Q: What does r²SCAN on HSE06 geometries give for a substitutional Ta impurity at the Ga site (Ta<sub>Ga</sub>) in GaAs (charge +1, spin 1/2, about D2d symmetry, nucleus: As with 3 Ga at 2.48 to 2.50 Å and 1 Ta at 2.50 Å, 2.5 Å from the atom with the most spin, mean of 4 alike)?
A: The quadrupole coupling eQVzz/h of ⁷⁵As is -74.9 MHz and the net spin on the atom (in its Voronoi cell) is 0.004 electrons.